We ran ωB97X-D3(BJ) on gaseous MoCpF⁻ (doublet, anion of: (cyclopentadienyl)fluoromolybdenum) and found that its zero point energy (ZPE) is 2.287 eV.
We ran HSE06 on an O vacancy near the interface of amorphous ZrO2 on amorphous Al2O3 (1.1 Å into the amorphous Al2O3 from interface 2, at a site bonded to 2 Al + 1 Zr) (remark: one site in one model; a metastable level; a lower structure may be missing; this method missed its lab check) and found that its (+2/+1) charge transition level above the a-ZrO₂ VBM is 4.20 eV, its trap depth below the conduction band of amorphous ZrO₂, +2/+1 transition is 0.86 eV, its (+2/+1) charge transition level above the a-Al₂O₃ VBM is 3.84 eV and its trap depth below the conduction band of amorphous Al₂O₃, +2/+1 transition is 1.60 eV.
We ran RPBE ΔSCF on r2SCAN+rVV10 geometries on a Cl atom (bonded to Sn) of intact adsorbed SnCl4 on clean RuAl(110) (coverage 1.00 per nm²) (remark: not checked against measurements; partly dissociated, with a bond stretched by over 18%; at best metastable, as a reacted form is lower; a charge-transfer final state, so the main line may lie higher) and found that its Cl 2p3/2 XPS chemical shift referenced to Cl bonded to Sn in the free SnCl₄ molecule after addition of the adsorbate-free surface's work function is -3.55 eV.
When the gas-phase reaction PCl4 → PCl3 + Cl is calculated with CCSD(T)//PBE0-D3(BJ), the BDE at 298 K is 79.6 kJ/mol.